{"formula": "SI₂O₆", "sg": "C2/c, no. 15", "xc": "DFT-HSE06", "calculated Eg (monolayer) [eV]": 3.40}
{"formula": "CaHAsO₄·H₂O", "sg": "Pbcn, no. 60", "xc": "r²SCAN+rVV10", "calculated Eg (monolayer) [eV]": 5.34, "calculated Eg,dir (monolayer) [eV]": 5.36}
{"formula": "U₂O₃Br₄", "sg": "C2/m, no. 12", "xc": "r²SCAN+rVV10", "calculated Eg (monolayer) [eV]": 1.34, "calculated Eg,dir (monolayer) [eV]": 1.34, "calculated monolayer bandgap with SOC [eV]": 1.03}
{"formula": "ordered Bi₂Se₁.₅S₁.₅", "sg": "Pmc2₁, no. 26", "xc": "r²SCAN+rVV10", "calculated Eg (monolayer) [eV]": 1.56, "calculated Eg,dir (monolayer) [eV]": 1.60, "calculated monolayer bandgap with SOC [eV]": 0.96}
{"formula": "gallium aluminum selenide (GaAlSe₃)", "sg": "Cmc2₁, no. 36", "xc": "r²SCAN+rVV10", "calculated Eg (monolayer) [eV]": 2.49, "calculated Eg,dir (monolayer) [eV]": 2.54}
{"formula": "Zr2TiSe6", "sg": "C2/m", "xc": "DFT-HSE06", "calculated Eg (monolayer) [eV]": 0.79}
{"formula": "Ho(NO3)3", "sg": "P21/c", "xc": "r²SCAN+rVV10", "remark": "4f levels left out", "calculated Eg (monolayer) [eV]": 3.91}
{"formula": "HfMo2O8", "sg": "P-3m1", "xc": "DFT-HSE06", "calculated Eg (monolayer) [eV]": 4.95}
{"formula": "hafnium sulfide (HfS₂)", "sg": "P6₃/mmc, no. 194", "xc": "r²SCAN+rVV10", "calculated Eg (monolayer) [eV]": 1.62, "calculated Eg,dir (monolayer) [eV]": 2.40, "calculated monolayer bandgap with SOC [eV]": 1.55}
{"formula": "CrO₂F₂", "sg": "P2₁/c, no. 14", "xc": "DFT-HSE06", "calculated Eg (monolayer) [eV]": 4.46}
{"formula": "AcSbOSe₂", "sg": "P4/nmm, no. 129", "xc": "DFT-HSE06", "calculated Eg (monolayer) [eV]": 0.37}
{"formula": "AgAs2Br", "sg": "P3m1", "xc": "r²SCAN+rVV10", "calculated Eg (monolayer) [eV]": 0.00}